DFT results

Calculations on the etch step (*Si)Ge(OH)3 + H2O(g) + H2O(g) → *SiH + Ge(OH)4(g) + H2O(g) (H2O breaking the last Ge-Si back bond, with a second H2O as the proton's relay; once the site has reacted with 2 H2O) on Si0.5Ge0.5(100)-(2×1), with one H on each dimer atom (at the Ge that starts bonded to O at 1.78, O at 1.79, O at 1.80 and Si at 2.40 Å, whose 2.40 Å bond breaks, 1.22 nm² cell) with r2SCAN+rVV10 (remark: its k-points omit Γ, so the gap may be too wide; may include the relief of strain in an etched pit; one random arrangement of the alloy) yield a calculated band gap E$_g$ of the thin slab after reaction (surface states included, any gas-phase product removed) of 1.83 eV.
With HSE06-D3(BJ)//r2SCAN+rVV10, we obtain for the etch step COF2(g) → COF (on 1 Al and 1 O) + F (on 1 Al), with the surface's O-Al parted (COF2 breaking its C-F bond) on amorphous Al$_2$O$_3$ with no adsorbates or capping groups (in-plane cell area of 1.11 nm²) (remark: one patch of a glass that a learned potential made; the saddle covers only a later part of the step) a calculated HOMO–LUMO gap of the thin slab at the transition state, including surface states of 5.49 eV.
With HSE06-D3(BJ)//r2SCAN+rVV10, we obtain for the etch step (*N)2SiF2 + CF4(g) → (*N)SiF3 + *N(CF3) (CF4 breaking the Si-N back bond; once the site has reacted with 1 HF; the site also has a dative bond to *NH2) on β-Si$_3$N$_4$(0001) at surface densities of 6.0 F nm⁻² and 6.0 NH nm⁻² (in-plane cell area of 1.50 nm²) (remark: one edge is a state of the slab's back) a calculated thin-slab bandgap (before the etch step, surface states included) of 5.00 eV, a vacuum-aligned HOMO level of the starting slab of -7.13 eV, a lowest unoccupied level of the slab relative to the vacuum level before reaction of -2.13 eV, a calculated HOMO–LUMO gap of the thin slab at the transition state, including surface states of 1.55 eV and a calculated gap between the highest occupied and lowest unoccupied levels of the thin slab with adsorbed products, including surface states of 4.96 eV.
Calculations on the reaction F* + H* → HF(g) (recombinative desorption) at the two atoms of one dimer (Si-F and Si-H) on otherwise Cl-covered Si(001)-2×1 (2.36 nm² cell) with HSE06-D3(BJ)//r2SCAN+rVV10 (remark: its k-points omit Γ, so the gap may be too wide; the saddle may be that of another motion) yield a calculated HOMO–LUMO gap of the thin slab at the TS (including surface states) of 1.86 eV.
With HSE06-D3(BJ)//r2SCAN+rVV10, we obtain for the reaction O-H* + O-Sn(OH)3* → (O)2Sn(OH)2* + H2O (condensation; following O-H* + SnCl4 → O-SnCl3* + HCl and then O-SnCl3* + H2O → O-SnCl2(OH)* + HCl and then O-SnCl2(OH)* + H2O → O-SnCl(OH)2* + HCl and then O-SnCl(OH)2* + H2O → O-Sn(OH)3* + HCl; the grafted Sn is bonded to one O and one OH of the surface) on OH-covered a-SiO$_2$ with 4.1 OH sites per nm² (simulation cell of area 1.45 nm²) (remark: one patch of a glass that a learned potential made) a calculated electronic gap of the thin slab model with its surface states prior to the reaction step of 6.60 eV, a vacuum-referenced highest occupied level of the unreacted slab of -8.75 eV, a slab LUMO energy relative to vacuum before the reaction step of -2.15 eV, a calculated HOMO–LUMO gap of the thin slab at the TS (including surface states) of 6.55 eV, a calculated band gap of the thin slab after the reaction step (surface states included, any gas-phase product removed) of 6.23 eV and a post-reaction HOMO level of the slab relative to E$_{vac}$ (any gaseous by-product removed) of -9.33 eV.
Calculations on the etch step (*Ge)(*GeH)2GeH + CF2(g) → (*Ge)(*GeH)GeH-CF2-*GeH (CF2 inserting into the Ge-Ge chain bond) on H-terminated Ge(110) (one H per surface Ge atom) (in-plane cell area of 1.36 nm²) with r2SCAN+rVV10 (remark: its k-points omit Γ, so the gap may be too wide) yield a calculated thin-slab bandgap (before the etch step, surface states included) of 2.13 eV, a calculated HOMO–LUMO gap of the thin slab at the transition state, including surface states of 1.53 eV and a calculated gap between the highest occupied and lowest unoccupied levels of the thin slab with adsorbed products, including surface states of 2.12 eV.
Calculations on the etch step (*N)(*O)2Si(NH2) + HF(g) → (*N)(*O)2SiF + NH3(g) (HF replacing NH2, with a neighbouring group of the surface as the proton's relay) on amorphous Si$_2$N$_2$O with NH$_2$, OH and NH surface densities of 1.7, 3.4 and 3.4 nm⁻², respectively (site: Si, initial bonds: O 1.63 Å, O 1.64 Å, N 1.71 Å, N 1.72 Å, bond broken: 1.71 Å, cell area: 1.18 nm²) with HSE06-D3(BJ)//r2SCAN+rVV10 (remark: one patch of a glass that a learned potential made; one site of one small amorphous model; the surface is metastable, as it has a lower form) yield a calculated thin-slab bandgap (before the etch step, surface states included) of 5.19 eV, a vacuum-aligned HOMO level of the starting slab of -6.25 eV and a lowest unoccupied level of the slab relative to the vacuum level before reaction of -1.06 eV.
Calculations on the etch step HCl(g) → Cl (on 1 Ga) + H (on 1 As) (HCl splitting its H-Cl bond, starting over Ga and As) on adsorbate-free GaAs(110) (in-plane cell area of 1.35 nm²) with r2SCAN+rVV10 (remark: for a side route, as the step probably has no barrier; its k-points omit Γ, so the gap may be too wide) yield a calculated HOMO–LUMO gap of the thin slab at the transition state, including surface states of 1.69 eV.